Relaxed structures from a DFT study of SiH3SiH2 adsorbed on Ir(111) precovered with 1.9 hfac per nm²

They can include metastable forms and reference structures, such as a clean host or a free molecule. Learned potentials proposed many of the starting structures, and made any amorphous part.

A slab (C15F18H8Ir150O6Si2), relaxed in rev-vdW-DF2 with the first 100 atoms held:
199
Lattice="13.643 0 0 -6.8215 11.8152 0 0 0 35" pbc="T T F"
Ir 1.364 0.788 6
Ir 4.093 0.788 6
Ir 6.821 0.788 6
Ir 9.55 0.788 6
Ir 12.279 0.788 6
Ir 0 3.151 6
Ir 2.729 3.151 6
Ir 5.457 3.151 6
Ir 8.186 3.151 6
Ir 10.914 3.151 6
Ir -1.364 5.514 6
Ir 1.364 5.514 6
Ir 4.093 5.514 6
Ir 6.822 5.514 6
Ir 9.55 5.514 6
Ir -2.729 7.877 6
Ir 0 7.877 6
Ir 2.729 7.877 6
Ir 5.457 7.877 6
Ir 8.186 7.877 6
Ir -4.093 10.24 6
Ir -1.364 10.24 6
Ir 1.364 10.24 6
Ir 4.093 10.24 6
Ir 6.822 10.24 6
Ir 0 0 8.228
Ir 2.729 0 8.228
Ir 5.457 0 8.228
Ir 8.186 0 8.228
Ir 10.914 0 8.228
Ir -1.364 2.363 8.228
Ir 1.364 2.363 8.228
Ir 4.093 2.363 8.228
Ir 6.822 2.363 8.228
Ir 9.55 2.363 8.228
Ir -2.729 4.726 8.228
Ir 0 4.726 8.228
Ir 2.729 4.726 8.228
Ir 5.457 4.726 8.228
Ir 8.186 4.726 8.228
Ir -4.093 7.089 8.228
Ir -1.364 7.089 8.228
Ir 1.364 7.089 8.228
Ir 4.093 7.089 8.228
Ir 6.821 7.089 8.228
Ir -5.457 9.452 8.228
Ir -2.729 9.452 8.228
Ir 0 9.452 8.228
Ir 2.729 9.452 8.228
Ir 5.457 9.452 8.228
Ir 0 1.575 10.456
Ir 2.729 1.575 10.456
Ir 5.457 1.575 10.456
Ir 8.186 1.575 10.456
Ir 10.914 1.575 10.456
Ir -1.364 3.938 10.456
Ir 1.364 3.938 10.456
Ir 4.093 3.938 10.456
Ir 6.822 3.938 10.456
Ir 9.55 3.938 10.456
Ir -2.729 6.301 10.456
Ir 0 6.301 10.456
Ir 2.729 6.301 10.456
Ir 5.457 6.301 10.456
Ir 8.186 6.301 10.456
Ir -4.093 8.665 10.456
Ir -1.364 8.665 10.456
Ir 1.364 8.665 10.456
Ir 4.093 8.665 10.456
Ir 6.821 8.665 10.456
Ir -5.457 11.027 10.456
Ir -2.729 11.027 10.456
Ir 0 11.027 10.456
Ir 2.729 11.027 10.456
Ir 5.457 11.027 10.456
Ir 1.364 0.788 12.684
Ir 4.093 0.788 12.684
Ir 6.821 0.788 12.684
Ir 9.55 0.788 12.684
Ir 12.279 0.788 12.684
Ir 0 3.151 12.684
Ir 2.729 3.151 12.684
Ir 5.457 3.151 12.684
Ir 8.186 3.151 12.684
Ir 10.914 3.151 12.684
Ir -1.364 5.514 12.684
Ir 1.364 5.514 12.684
Ir 4.093 5.514 12.684
Ir 6.822 5.514 12.684
Ir 9.55 5.514 12.684
Ir -2.729 7.877 12.684
Ir 0 7.877 12.684
Ir 2.729 7.877 12.684
Ir 5.457 7.877 12.684
Ir 8.186 7.877 12.684
Ir -4.093 10.24 12.684
Ir -1.364 10.24 12.684
Ir 1.364 10.24 12.684
Ir 4.093 10.24 12.684
Ir 6.822 10.24 12.684
Ir 2.716 0.001 14.895
Ir 5.453 0.009 14.903
Ir 8.178 0.017 14.919
Ir 10.92 0.006 14.914
Ir 12.279 2.341 14.907
Ir 1.376 2.36 14.89
Ir 4.101 2.369 14.95
Ir 6.809 2.358 14.915
Ir 9.536 2.353 14.905
Ir 0.013 4.723 14.914
Ir 2.736 4.72 14.921
Ir 8.168 4.719 14.926
Ir 10.915 4.707 14.873
Ir -1.348 7.078 14.898
Ir 1.368 7.082 14.889
Ir 4.107 7.078 14.916
Ir 6.825 7.089 14.911
Ir 9.539 7.091 14.894
Ir 8.175 9.437 14.925
Ir -2.756 9.45 14.906
Ir 0.001 9.469 14.894
Ir 2.742 9.462 14.876
Ir 5.479 9.45 14.91
Ir 6.819 11.807 14.934
Ir 5.454 4.721 14.959
Ir 9.588 3.961 17.043
Ir -2.712 6.277 17.035
Ir -1.363 8.654 17.038
Ir 1.371 8.682 17.034
Ir 4.044 8.685 17.047
Ir -2.712 11.003 17.043
Ir 0.017 1.618 17.143
Ir 2.706 1.584 17.134
Ir 1.349 3.919 17.09
Ir 4.072 3.92 17.142
Ir -1.366 3.967 17.07
Ir 6.839 3.959 17.096
Ir -0.015 6.31 17.135
Ir 2.7 6.323 17.132
Ir 5.417 6.312 17.09
Ir 8.231 6.292 17.139
Ir -4.059 8.66 17.117
Ir 0 11.004 17.125
Ir 2.69 11.013 17.062
Ir 5.434 1.523 17.179
Ir 8.149 1.619 17.204
Ir 10.84 1.618 17.236
Ir 6.787 8.6 17.208
Ir -5.475 10.966 17.231
Ir 5.408 10.963 17.262
H -5.672 10.458 18.739
H 10.465 1.815 18.781
H 5.275 10.503 18.792
Si 12.33 0.864 18.868
O 7.093 3.605 19.046
O 5.596 6.726 19.046
Si 2.126 0.427 19.071
C 7.392 2.265 19.133
C 6.661 7.598 19.141
O 3.92 4.082 19.181
O 0.204 6.599 19.243
C 7.957 6.729 19.222
O -3.919 8.378 19.217
O -0.175 10.976 19.218
C 6.026 1.488 19.262
C 2.594 6.128 19.256
C 2.796 4.664 19.572
H 3.468 6.657 19.676
C 9.154 7.377 19.722
C 6.175 0.147 19.828
H 7.727 5.802 19.767
C 1.34 6.72 19.75
H 5.341 2.114 19.854
F -3.476 11.591 19.928
H 1.153 0.712 20.16
C 8.332 2.124 20.349
F 9.354 3.014 20.302
H 12.265 0.835 20.354
C 1.963 3.954 20.395
C 6.41 8.42 20.423
F 5.192 9.012 20.424
F 8.875 0.885 20.451
F -2.889 5.83 20.503
F 7.338 9.395 20.626
F 2.063 8.765 20.677
F 2.264 2.748 20.842
C -3.751 6.784 20.949
F 0.886 4.434 21.003
C 1.417 7.617 21.008
C -0.986 11.626 21.314
F -1.628 10.452 21.4
F 7.657 2.371 21.499
F 6.452 7.613 21.512
F 0.21 7.926 21.485
F -3.045 7.72 21.595
F 9.045 6.202 21.817
F 5.083 0.77 21.883
F 2.131 7.005 21.98
F 0.16 11.512 22.024

A slab (C15F18H8Ir150O6Si2), relaxed in rev-vdW-DF2 with the first 100 atoms held:
199
Lattice="13.643 0 0 -6.8215 11.8152 0 0 0 35" pbc="T T F"
Ir 1.364 0.788 6
Ir 4.093 0.788 6
Ir 6.821 0.788 6
Ir 9.55 0.788 6
Ir 12.279 0.788 6
Ir 0 3.151 6
Ir 2.729 3.151 6
Ir 5.457 3.151 6
Ir 8.186 3.151 6
Ir 10.914 3.151 6
Ir -1.364 5.514 6
Ir 1.364 5.514 6
Ir 4.093 5.514 6
Ir 6.822 5.514 6
Ir 9.55 5.514 6
Ir -2.729 7.877 6
Ir 0 7.877 6
Ir 2.729 7.877 6
Ir 5.457 7.877 6
Ir 8.186 7.877 6
Ir -4.093 10.24 6
Ir -1.364 10.24 6
Ir 1.364 10.24 6
Ir 4.093 10.24 6
Ir 6.822 10.24 6
Ir 0 0 8.228
Ir 2.729 0 8.228
Ir 5.457 0 8.228
Ir 8.186 0 8.228
Ir 10.914 0 8.228
Ir -1.364 2.363 8.228
Ir 1.364 2.363 8.228
Ir 4.093 2.363 8.228
Ir 6.822 2.363 8.228
Ir 9.55 2.363 8.228
Ir -2.729 4.726 8.228
Ir 0 4.726 8.228
Ir 2.729 4.726 8.228
Ir 5.457 4.726 8.228
Ir 8.186 4.726 8.228
Ir -4.093 7.089 8.228
Ir -1.364 7.089 8.228
Ir 1.364 7.089 8.228
Ir 4.093 7.089 8.228
Ir 6.821 7.089 8.228
Ir -5.457 9.452 8.228
Ir -2.729 9.452 8.228
Ir 0 9.452 8.228
Ir 2.729 9.452 8.228
Ir 5.457 9.452 8.228
Ir 0 1.575 10.456
Ir 2.729 1.575 10.456
Ir 5.457 1.575 10.456
Ir 8.186 1.575 10.456
Ir 10.914 1.575 10.456
Ir -1.364 3.938 10.456
Ir 1.364 3.938 10.456
Ir 4.093 3.938 10.456
Ir 6.822 3.938 10.456
Ir 9.55 3.938 10.456
Ir -2.729 6.301 10.456
Ir 0 6.301 10.456
Ir 2.729 6.301 10.456
Ir 5.457 6.301 10.456
Ir 8.186 6.301 10.456
Ir -4.093 8.665 10.456
Ir -1.364 8.665 10.456
Ir 1.364 8.665 10.456
Ir 4.093 8.665 10.456
Ir 6.821 8.665 10.456
Ir -5.457 11.027 10.456
Ir -2.729 11.027 10.456
Ir 0 11.027 10.456
Ir 2.729 11.027 10.456
Ir 5.457 11.027 10.456
Ir 1.364 0.788 12.684
Ir 4.093 0.788 12.684
Ir 6.821 0.788 12.684
Ir 9.55 0.788 12.684
Ir 12.279 0.788 12.684
Ir 0 3.151 12.684
Ir 2.729 3.151 12.684
Ir 5.457 3.151 12.684
Ir 8.186 3.151 12.684
Ir 10.914 3.151 12.684
Ir -1.364 5.514 12.684
Ir 1.364 5.514 12.684
Ir 4.093 5.514 12.684
Ir 6.822 5.514 12.684
Ir 9.55 5.514 12.684
Ir -2.729 7.877 12.684
Ir 0 7.877 12.684
Ir 2.729 7.877 12.684
Ir 5.457 7.877 12.684
Ir 8.186 7.877 12.684
Ir -4.093 10.24 12.684
Ir -1.364 10.24 12.684
Ir 1.364 10.24 12.684
Ir 4.093 10.24 12.684
Ir 6.822 10.24 12.684
Ir 0.003 0.002 14.889
Ir 2.725 0.004 14.882
Ir 5.46 0.004 14.902
Ir 8.169 0.008 14.915
Ir 10.912 0.002 14.886
Ir -1.362 2.364 14.89
Ir 1.371 2.38 14.9
Ir 4.101 2.378 14.93
Ir 6.814 2.356 14.908
Ir 9.535 2.357 14.899
Ir 0.019 4.735 14.915
Ir 2.733 4.734 14.912
Ir 8.169 4.727 14.934
Ir 10.915 4.718 14.882
Ir -1.349 7.081 14.903
Ir 1.369 7.081 14.902
Ir 4.105 7.074 14.938
Ir 6.822 7.087 14.936
Ir 9.541 7.087 14.899
Ir -2.745 9.442 14.908
Ir 5.467 9.445 14.898
Ir 8.189 9.434 14.92
Ir 0.001 9.466 14.907
Ir 2.735 9.454 14.882
Ir 5.458 4.72 14.975
Ir -2.713 6.275 17.041
Ir -1.368 8.663 17.047
Ir 1.378 8.685 17.046
Ir 2.704 1.532 17.058
Ir -0.009 1.573 17.08
Ir 10.921 1.575 17.075
Ir -1.353 3.915 17.071
Ir 4.085 3.886 17.116
Ir 6.869 3.941 17.106
Ir 9.608 3.938 17.061
Ir -0.032 6.296 17.125
Ir 5.427 6.299 17.123
Ir -4.075 8.678 17.144
Ir 4.061 8.715 17.059
Ir -5.468 11.044 17.071
Ir -2.76 11.021 17.052
Ir 0.017 10.996 17.13
Ir 2.745 11.044 17.069
Ir 5.446 11.063 17.066
Ir 5.437 1.528 17.15
Ir 8.198 1.585 17.192
Ir 1.379 3.923 17.19
Ir 2.706 6.342 17.16
Ir 8.225 6.298 17.154
Ir 6.787 8.724 17.192
O 7.237 3.553 19.044
C 7.432 2.185 19.11
O 3.561 3.76 19.052
C 2.279 4.276 19.114
C 6.021 1.544 19.232
C 2.426 5.817 19.241
O 5.715 6.42 19.2
O 0.133 6.586 19.212
O -3.864 8.288 19.239
O -0.318 10.991 19.21
C 8.101 6.524 19.326
C 6.771 7.161 19.273
C 6.573 8.646 19.254
C 5.927 0.179 19.705
C 1.292 6.587 19.703
F 5.326 8.992 19.715
H 5.356 2.225 19.784
H 8.017 5.528 19.781
H 3.344 6.049 19.8
C 9.273 7.279 19.776
F 7.461 9.362 19.997
F 1.535 2.248 20.162
F 9.555 2.559 20.165
C 8.377 1.912 20.298
C 1.56 3.592 20.296
F 0.281 4.018 20.436
F 8.642 0.593 20.451
F 3.861 0.519 20.828
F 10.337 5.444 20.824
F 2.64 8.201 20.814
C 1.479 7.511 20.932
C -1.773 11.697 20.944
C -3.634 6.743 21.027
F 0.476 8.388 21.052
F -2.004 10.386 21.083
F -2.519 7.431 21.284
H 3.953 10.791 21.354
F 7.811 2.346 21.454
F 2.206 3.868 21.458
H 6.278 11.429 21.728
F 5.662 0.335 22.06
F 1.547 6.769 22.059
F 9.193 6.808 22.101
F 6.205 7.686 22.067
Si 5.067 10.811 22.343
Si 5.535 8.664 23.186
H 4.651 11.628 23.525
H 4.294 7.982 23.659
H 6.512 8.739 24.312

A slab (C15F18H8Ir150O6Si2), relaxed in rev-vdW-DF2 with the first 100 atoms held:
199
Lattice="13.643 0 0 -6.8215 11.8152 0 0 0 35" pbc="T T F"
Ir 1.364 0.788 6
Ir 4.093 0.788 6
Ir 6.821 0.788 6
Ir 9.55 0.788 6
Ir 12.279 0.788 6
Ir 0 3.151 6
Ir 2.729 3.151 6
Ir 5.457 3.151 6
Ir 8.186 3.151 6
Ir 10.914 3.151 6
Ir -1.364 5.514 6
Ir 1.364 5.514 6
Ir 4.093 5.514 6
Ir 6.822 5.514 6
Ir 9.55 5.514 6
Ir -2.729 7.877 6
Ir 0 7.877 6
Ir 2.729 7.877 6
Ir 5.457 7.877 6
Ir 8.186 7.877 6
Ir -4.093 10.24 6
Ir -1.364 10.24 6
Ir 1.364 10.24 6
Ir 4.093 10.24 6
Ir 6.822 10.24 6
Ir 0 0 8.228
Ir 2.729 0 8.228
Ir 5.457 0 8.228
Ir 8.186 0 8.228
Ir 10.914 0 8.228
Ir -1.364 2.363 8.228
Ir 1.364 2.363 8.228
Ir 4.093 2.363 8.228
Ir 6.822 2.363 8.228
Ir 9.55 2.363 8.228
Ir -2.729 4.726 8.228
Ir 0 4.726 8.228
Ir 2.729 4.726 8.228
Ir 5.457 4.726 8.228
Ir 8.186 4.726 8.228
Ir -4.093 7.089 8.228
Ir -1.364 7.089 8.228
Ir 1.364 7.089 8.228
Ir 4.093 7.089 8.228
Ir 6.821 7.089 8.228
Ir -5.457 9.452 8.228
Ir -2.729 9.452 8.228
Ir 0 9.452 8.228
Ir 2.729 9.452 8.228
Ir 5.457 9.452 8.228
Ir 0 1.575 10.456
Ir 2.729 1.575 10.456
Ir 5.457 1.575 10.456
Ir 8.186 1.575 10.456
Ir 10.914 1.575 10.456
Ir -1.364 3.938 10.456
Ir 1.364 3.938 10.456
Ir 4.093 3.938 10.456
Ir 6.822 3.938 10.456
Ir 9.55 3.938 10.456
Ir -2.729 6.301 10.456
Ir 0 6.301 10.456
Ir 2.729 6.301 10.456
Ir 5.457 6.301 10.456
Ir 8.186 6.301 10.456
Ir -4.093 8.665 10.456
Ir -1.364 8.665 10.456
Ir 1.364 8.665 10.456
Ir 4.093 8.665 10.456
Ir 6.821 8.665 10.456
Ir -5.457 11.027 10.456
Ir -2.729 11.027 10.456
Ir 0 11.027 10.456
Ir 2.729 11.027 10.456
Ir 5.457 11.027 10.456
Ir 1.364 0.788 12.684
Ir 4.093 0.788 12.684
Ir 6.821 0.788 12.684
Ir 9.55 0.788 12.684
Ir 12.279 0.788 12.684
Ir 0 3.151 12.684
Ir 2.729 3.151 12.684
Ir 5.457 3.151 12.684
Ir 8.186 3.151 12.684
Ir 10.914 3.151 12.684
Ir -1.364 5.514 12.684
Ir 1.364 5.514 12.684
Ir 4.093 5.514 12.684
Ir 6.822 5.514 12.684
Ir 9.55 5.514 12.684
Ir -2.729 7.877 12.684
Ir 0 7.877 12.684
Ir 2.729 7.877 12.684
Ir 5.457 7.877 12.684
Ir 8.186 7.877 12.684
Ir -4.093 10.24 12.684
Ir -1.364 10.24 12.684
Ir 1.364 10.24 12.684
Ir 4.093 10.24 12.684
Ir 6.822 10.24 12.684
Ir 0.001 -0.001 14.889
Ir 2.726 0.003 14.884
Ir 5.462 0.006 14.904
Ir 8.169 0.002 14.92
Ir 1.369 2.377 14.897
Ir 4.1 2.381 14.932
Ir 6.814 2.363 14.91
Ir 9.533 2.355 14.901
Ir 12.278 2.359 14.887
Ir 0.019 4.732 14.918
Ir 2.73 4.728 14.908
Ir 8.169 4.726 14.928
Ir 10.912 4.719 14.881
Ir -1.347 7.086 14.903
Ir 1.362 7.095 14.915
Ir 4.098 7.074 14.93
Ir 6.825 7.084 14.909
Ir 9.543 7.09 14.896
Ir -2.734 9.443 14.91
Ir 2.723 9.449 14.901
Ir 5.465 9.442 14.899
Ir 8.188 9.434 14.914
Ir 0.013 9.463 14.926
Ir 4.087 11.809 14.897
Ir 5.459 4.726 14.978
Ir -2.724 6.28 17.04
Ir -1.376 8.668 17.049
Ir -2.76 11.034 17.047
Ir 2.695 1.53 17.063
Ir 5.441 1.546 17.146
Ir -0.012 1.572 17.082
Ir 10.922 1.566 17.079
Ir -1.361 3.906 17.066
Ir 4.082 3.886 17.117
Ir 9.604 3.942 17.059
Ir 6.873 3.966 17.109
Ir -0.063 6.282 17.091
Ir 2.725 6.309 17.112
Ir 5.431 6.338 17.114
Ir -4.08 8.701 17.127
Ir 4.087 8.717 17.054
Ir -5.483 11.033 17.074
Ir 0.008 11.017 17.129
Ir 5.458 11.043 17.076
Ir 2.74 11.052 17.078
Ir 8.193 1.601 17.197
Ir 1.384 3.904 17.198
Ir 8.229 6.312 17.151
Ir 1.381 8.681 17.226
Ir 6.805 8.669 17.19
O 7.251 3.592 19.044
C 7.426 2.224 19.114
O 3.597 3.797 19.056
C 2.31 4.318 19.143
O 0.102 6.3 19.148
O 5.58 6.873 19.05
C 6.677 7.713 19.115
C 6.007 1.597 19.227
C 2.462 5.833 19.208
C 1.326 6.715 19.237
C 7.935 6.807 19.232
O -3.889 8.4 19.202
O -0.372 11.044 19.188
C 1.5 8.23 19.276
C 5.911 0.235 19.71
H 3.362 6.178 19.733
C 9.168 7.408 19.706
H 5.346 2.284 19.776
H 7.678 5.893 19.787
F 2.709 8.582 19.834
F 9.566 2.548 20.149
F 0.54 8.787 20.052
F 1.671 2.269 20.195
F 5.339 9.415 20.155
C 8.373 1.936 20.298
C 1.617 3.617 20.332
C 6.462 8.681 20.299
F 8.603 0.609 20.455
F 0.329 3.962 20.488
F 7.5 9.538 20.453
F 10.018 5.459 20.748
F 3.799 0.398 20.756
C -3.778 6.79 20.943
C -1.765 11.758 20.967
F -2.578 7.335 21.159
F -1.822 10.45 21.235
F 7.829 2.39 21.454
F 2.272 3.925 21.483
F 6.341 7.983 21.457
F 5.564 0.588 22.038
F 1.446 6.831 21.969
F 9.099 6.968 22.041
H 3.155 10.383 21.986
H 3.863 6.917 22.622
Si 2.521 7.414 23.048
Si 2.399 9.762 23.108
H 0.97 10.193 23.051
H 2.166 6.81 24.365
H 2.991 10.213 24.404

A slab (C15F18H8Ir150O6Si2), relaxed in rev-vdW-DF2 with the first 100 atoms held:
199
Lattice="13.643 0 0 -6.8215 11.8152 0 0 0 35" pbc="T T F"
Ir 1.364 0.788 6
Ir 4.093 0.788 6
Ir 6.821 0.788 6
Ir 9.55 0.788 6
Ir 12.279 0.788 6
Ir 0 3.151 6
Ir 2.729 3.151 6
Ir 5.457 3.151 6
Ir 8.186 3.151 6
Ir 10.914 3.151 6
Ir -1.364 5.514 6
Ir 1.364 5.514 6
Ir 4.093 5.514 6
Ir 6.822 5.514 6
Ir 9.55 5.514 6
Ir -2.729 7.877 6
Ir 0 7.877 6
Ir 2.729 7.877 6
Ir 5.457 7.877 6
Ir 8.186 7.877 6
Ir -4.093 10.24 6
Ir -1.364 10.24 6
Ir 1.364 10.24 6
Ir 4.093 10.24 6
Ir 6.822 10.24 6
Ir 0 0 8.228
Ir 2.729 0 8.228
Ir 5.457 0 8.228
Ir 8.186 0 8.228
Ir 10.914 0 8.228
Ir -1.364 2.363 8.228
Ir 1.364 2.363 8.228
Ir 4.093 2.363 8.228
Ir 6.822 2.363 8.228
Ir 9.55 2.363 8.228
Ir -2.729 4.726 8.228
Ir 0 4.726 8.228
Ir 2.729 4.726 8.228
Ir 5.457 4.726 8.228
Ir 8.186 4.726 8.228
Ir -4.093 7.089 8.228
Ir -1.364 7.089 8.228
Ir 1.364 7.089 8.228
Ir 4.093 7.089 8.228
Ir 6.821 7.089 8.228
Ir -5.457 9.452 8.228
Ir -2.729 9.452 8.228
Ir 0 9.452 8.228
Ir 2.729 9.452 8.228
Ir 5.457 9.452 8.228
Ir 0 1.575 10.456
Ir 2.729 1.575 10.456
Ir 5.457 1.575 10.456
Ir 8.186 1.575 10.456
Ir 10.914 1.575 10.456
Ir -1.364 3.938 10.456
Ir 1.364 3.938 10.456
Ir 4.093 3.938 10.456
Ir 6.822 3.938 10.456
Ir 9.55 3.938 10.456
Ir -2.729 6.301 10.456
Ir 0 6.301 10.456
Ir 2.729 6.301 10.456
Ir 5.457 6.301 10.456
Ir 8.186 6.301 10.456
Ir -4.093 8.665 10.456
Ir -1.364 8.665 10.456
Ir 1.364 8.665 10.456
Ir 4.093 8.665 10.456
Ir 6.821 8.665 10.456
Ir -5.457 11.027 10.456
Ir -2.729 11.027 10.456
Ir 0 11.027 10.456
Ir 2.729 11.027 10.456
Ir 5.457 11.027 10.456
Ir 1.364 0.788 12.684
Ir 4.093 0.788 12.684
Ir 6.821 0.788 12.684
Ir 9.55 0.788 12.684
Ir 12.279 0.788 12.684
Ir 0 3.151 12.684
Ir 2.729 3.151 12.684
Ir 5.457 3.151 12.684
Ir 8.186 3.151 12.684
Ir 10.914 3.151 12.684
Ir -1.364 5.514 12.684
Ir 1.364 5.514 12.684
Ir 4.093 5.514 12.684
Ir 6.822 5.514 12.684
Ir 9.55 5.514 12.684
Ir -2.729 7.877 12.684
Ir 0 7.877 12.684
Ir 2.729 7.877 12.684
Ir 5.457 7.877 12.684
Ir 8.186 7.877 12.684
Ir -4.093 10.24 12.684
Ir -1.364 10.24 12.684
Ir 1.364 10.24 12.684
Ir 4.093 10.24 12.684
Ir 6.822 10.24 12.684
Ir 0.001 0 14.892
Ir 2.724 0.004 14.884
Ir 5.461 0.006 14.901
Ir 8.171 0.009 14.917
Ir 10.914 0 14.89
Ir -1.363 2.362 14.89
Ir 1.369 2.378 14.9
Ir 4.1 2.38 14.932
Ir 6.813 2.363 14.913
Ir 9.535 2.357 14.901
Ir 0.017 4.735 14.915
Ir 2.732 4.734 14.914
Ir 8.168 4.725 14.931
Ir 10.914 4.718 14.883
Ir -1.35 7.081 14.906
Ir 1.368 7.083 14.901
Ir 4.104 7.073 14.931
Ir 6.825 7.082 14.914
Ir 9.543 7.089 14.901
Ir -2.743 9.443 14.906
Ir 5.47 9.441 14.901
Ir 8.186 9.433 14.918
Ir 0.001 9.468 14.907
Ir 2.737 9.455 14.885
Ir 5.457 4.725 14.983
Ir -2.717 6.277 17.046
Ir -1.366 8.663 17.047
Ir 1.379 8.69 17.047
Ir -2.758 11.028 17.049
Ir 2.697 1.527 17.061
Ir 5.437 1.535 17.148
Ir -0.013 1.569 17.083
Ir 10.925 1.568 17.078
Ir -1.355 3.916 17.072
Ir 4.081 3.886 17.117
Ir 9.605 3.939 17.062
Ir 6.871 3.959 17.116
Ir -0.036 6.299 17.126
Ir 2.703 6.339 17.15
Ir 5.418 6.332 17.117
Ir -4.08 8.698 17.129
Ir 4.067 8.717 17.064
Ir -5.483 11.031 17.076
Ir 0.016 11 17.13
Ir 2.742 11.049 17.072
Ir 5.456 11.041 17.077
Ir 8.196 1.595 17.193
Ir 1.375 3.92 17.189
Ir 8.229 6.307 17.153
Ir 6.798 8.662 17.19
C 7.436 2.198 19.111
O 7.257 3.569 19.052
O 3.552 3.749 19.054
C 2.273 4.277 19.111
O 5.567 6.856 19.053
C 6.661 7.703 19.113
C 6.022 1.574 19.232
C 2.437 5.814 19.234
O 0.144 6.585 19.21
C 7.916 6.797 19.235
O -3.907 8.393 19.211
O -0.332 11.015 19.211
C 5.892 0.207 19.679
C 1.315 6.603 19.682
C 9.158 7.38 19.689
H 5.357 2.262 19.774
H 7.657 5.879 19.783
H 3.363 6.045 19.779
F 1.539 2.267 20.198
F 9.548 2.555 20.194
F 5.29 9.36 20.18
C 8.373 1.901 20.299
C 1.546 3.613 20.297
C 6.439 8.661 20.3
F 8.643 0.581 20.43
F 0.263 4.027 20.418
F 7.452 9.549 20.446
F 9.929 5.394 20.757
F 0.681 8.627 20.776
F 3.881 0.699 20.878
C -3.769 6.734 20.898
C 1.489 7.558 20.886
F -2.277 10.435 20.854
C -1.86 11.712 20.874
F -2.515 7.198 21.038
F 2.757 7.994 20.998
F 7.792 2.306 21.464
F 2.177 3.926 21.465
F 6.357 7.956 21.462
F 5.637 0.101 22.037
F 1.167 6.9 22.03
F 9.192 7.007 22.038
H -0.566 9.233 23.144
H -3.013 9.195 23.492
Si -1.687 8.732 23.979
H -1.655 7.241 24.073
Si -1.398 9.634 26.101
H -0.055 9.774 26.729
H -2.491 9.648 27.111
